Calculated properties

Q: What does r²SCAN+rVV10 give for amorphous In-Si-O (cation ratio In:Si = 91:9) (remark: a learned potential made the glass; this method failed its lab check; its conductivities tend to be low)?
A: The Allen-Feldman thermal conductivity (600 K) is 0.836 W/(m K).

Q: What does r²SCAN+rVV10 give for amorphous Al-Hf-Ti-O (cation ratio Al:Hf:Ti = 56:34:10) (remark: a learned potential made the glass; this method failed its lab check; its conductivities tend to be low)?
A: The Allen-Feldman thermal conductivity (100 K) is 0.391 W/(m K), the Allen-Feldman thermal conductivity (150 K) is 0.602 W/(m K), the Allen-Feldman thermal conductivity (200 K) is 0.773 W/(m K), the Allen-Feldman thermal conductivity (250 K) is 0.902 W/(m K), the Allen-Feldman thermal conductivity (400 K) is 1.12 W/(m K) and the Allen-Feldman thermal conductivity (500 K) is 1.19 W/(m K).

Task: estimate the r²SCAN+rVV10 result for amorphous C:H (8 at.% H, ρ = 3.156 g/cm³) (remark: a learned potential made the glass; the glass is under strong stress; this method failed its lab check; its conductivities tend to be low).
Answer: Allen-Feldman thermal conductivity (100 K) 0.449 W/(m K), Allen-Feldman thermal conductivity (150 K) 0.916 W/(m K), Allen-Feldman thermal conductivity (200 K) 1.42 W/(m K), Allen-Feldman thermal conductivity (250 K) 1.89 W/(m K), Allen-Feldman thermal conductivity (400 K) 2.97 W/(m K) and Allen-Feldman thermal conductivity (500 K) 3.42 W/(m K)

Q: What does r²SCAN+rVV10 give for amorphous Te-Sb (37 at.% Sb, balance Te) (remark: a learned potential made the glass; this method failed its lab check; its conductivities tend to be low)?
A: The Allen-Feldman thermal conductivity (600 K) is 0.172 W/(m K).

Task: estimate the r²SCAN+rVV10 result for amorphous Zr-Ta-Hf-O (cation ratio Zr:Ta:Hf = 62:24:14) (remark: a learned potential made the glass; this method failed its lab check; its conductivities tend to be low).
Answer: Allen-Feldman thermal conductivity (100 K) 0.443 W/(m K), Allen-Feldman thermal conductivity (150 K) 0.627 W/(m K), Allen-Feldman thermal conductivity (200 K) 0.761 W/(m K), Allen-Feldman thermal conductivity (250 K) 0.858 W/(m K), Allen-Feldman thermal conductivity (400 K) 1.01 W/(m K) and Allen-Feldman thermal conductivity (500 K) 1.06 W/(m K)

Q: What does r²SCAN+rVV10 give for amorphous Si-Al-Te-O (cation ratio Si:Al:Te = 10:7:83) (remark: a learned potential made the glass; this method failed its lab check; its conductivities tend to be low)?
A: The Allen-Feldman thermal conductivity (600 K) is 0.602 W/(m K).

Q: What does r²SCAN+rVV10 give for amorphous Ge27Se56Te17 (remark: a learned potential made the glass; this method failed its lab check; its conductivities tend to be low)?
A: The Allen-Feldman thermal conductivity (100 K) is 0.122 W/(m K), the Allen-Feldman thermal conductivity (150 K) is 0.130 W/(m K), the Allen-Feldman thermal conductivity (200 K) is 0.133 W/(m K), the Allen-Feldman thermal conductivity (250 K) is 0.135 W/(m K), the Allen-Feldman thermal conductivity (400 K) is 0.137 W/(m K) and the Allen-Feldman thermal conductivity (500 K) is 0.137 W/(m K).

Task: estimate the r²SCAN+rVV10 result for amorphous Al54La46 oxide (remark: a learned potential made the glass; this method failed its lab check; its conductivities tend to be low).
Answer: Allen-Feldman thermal conductivity (100 K) 0.390 W/(m K), Allen-Feldman thermal conductivity (150 K) 0.545 W/(m K), Allen-Feldman thermal conductivity (200 K) 0.656 W/(m K), Allen-Feldman thermal conductivity (250 K) 0.734 W/(m K), Allen-Feldman thermal conductivity (400 K) 0.859 W/(m K) and Allen-Feldman thermal conductivity (500 K) 0.898 W/(m K)

Q: What does r²SCAN+rVV10 give for amorphous Si$_{24.7}$Al$_{17.2}$O$_{23.8}$N$_{34.3}$ (remark: a learned potential made the glass; this method failed its lab check; its conductivities tend to be low)?
A: The Allen-Feldman thermal conductivity (600 K) is 1.66 W/(m K).

Task: estimate the r²SCAN+rVV10 result for amorphous IGTO (Sn:In:Ga = 72:23:5) (remark: a learned potential made the glass; this method failed its lab check; its conductivities tend to be low).
Answer: Allen-Feldman thermal conductivity (600 K) 0.902 W/(m K)

Task: estimate the r²SCAN+rVV10 result for amorphous Hf62La38 oxynitride with 47% N (remark: a learned potential made the glass; this method failed its lab check; its conductivities tend to be low).
Answer: Allen-Feldman thermal conductivity (100 K) 0.403 W/(m K), Allen-Feldman thermal conductivity (150 K) 0.528 W/(m K), Allen-Feldman thermal conductivity (200 K) 0.619 W/(m K), Allen-Feldman thermal conductivity (250 K) 0.684 W/(m K), Allen-Feldman thermal conductivity (400 K) 0.785 W/(m K) and Allen-Feldman thermal conductivity (500 K) 0.816 W/(m K)

Q: What does r²SCAN+rVV10 give for amorphous Se-Sn (7 at.% Sn, balance Se) (remark: a learned potential made the glass; this method failed its lab check; its conductivities tend to be low)?
A: The Allen-Feldman thermal conductivity (600 K) is 0.133 W/(m K).

Q: What does r²SCAN+rVV10 give for amorphous Si-Ti-Ca-B-O (cation ratio Si:Ti:Ca:B = 56:21:13:10) (remark: a learned potential made the glass; this method failed its lab check; its conductivities tend to be low)?
A: The Allen-Feldman thermal conductivity (100 K) is 0.418 W/(m K), the Allen-Feldman thermal conductivity (150 K) is 0.568 W/(m K), the Allen-Feldman thermal conductivity (200 K) is 0.670 W/(m K), the Allen-Feldman thermal conductivity (250 K) is 0.744 W/(m K), the Allen-Feldman thermal conductivity (400 K) is 0.874 W/(m K) and the Allen-Feldman thermal conductivity (500 K) is 0.921 W/(m K).

Q: What does r²SCAN+rVV10 give for amorphous Si36Ge14S50 (remark: a learned potential made the glass; this method failed its lab check; its conductivities tend to be low)?
A: The Allen-Feldman thermal conductivity (100 K) is 0.202 W/(m K), the Allen-Feldman thermal conductivity (150 K) is 0.235 W/(m K), the Allen-Feldman thermal conductivity (200 K) is 0.253 W/(m K), the Allen-Feldman thermal conductivity (250 K) is 0.265 W/(m K), the Allen-Feldman thermal conductivity (400 K) is 0.280 W/(m K) and the Allen-Feldman thermal conductivity (500 K) is 0.284 W/(m K).

Q: What does r²SCAN+rVV10 give for amorphous In-Ga-Ge-O (cation ratio In:Ga:Ge = 59:30:11) (remark: a learned potential made the glass; this method failed its lab check; its conductivities tend to be low)?
A: The Allen-Feldman thermal conductivity (100 K) is 0.436 W/(m K), the Allen-Feldman thermal conductivity (150 K) is 0.570 W/(m K), the Allen-Feldman thermal conductivity (200 K) is 0.662 W/(m K), the Allen-Feldman thermal conductivity (250 K) is 0.724 W/(m K), the Allen-Feldman thermal conductivity (400 K) is 0.821 W/(m K) and the Allen-Feldman thermal conductivity (500 K) is 0.850 W/(m K).

Task: estimate the r²SCAN+rVV10 result for amorphous Si:H (9 at.% H, ρ = 2.272 g/cm³) (remark: a learned potential made the glass; this method failed its lab check; its conductivities tend to be low).
Answer: Allen-Feldman thermal conductivity (600 K) 0.785 W/(m K)